DFT results

r2SCAN+U+rVV10 shifted to the HSE06 gap run on Fe2RhBr8 (Cm) finished: calculated offset of the absorption onset above the band gap = 0.10 eV, direct absorption onset at α = 10 μm⁻¹ = 2.21 eV, α_dir(589 nm) = 7.5 per μm, ideal solar cell efficiency η (thickness L = 0.5 μm, direct absorption) = 28.0 %
r2SCAN+rVV10 shifted to the HSE06 gap run on tetragonal Rb5AuO2Te (P4/mmm) finished: calculated offset of the absorption onset above the band gap = 0.53 eV, direct absorption onset at α = 10 μm⁻¹ = 3.88 eV, α_dir(589 nm) = 0.00 per μm, ideal solar cell efficiency η (thickness L = 0.5 μm, direct absorption) = 4.5 %